{"compound": "LiGaSiTe4", "space_group": "I-4, #82", "method": "at 0 K, r²SCAN", "largest component of the clamped Pockels tensor [pm/V]": 5.98, "max. n³r^S [pm/V]": 111.5, "best-direction ratio of clamped n³r to the dielectric constant along the field [pm/V]": 12.05}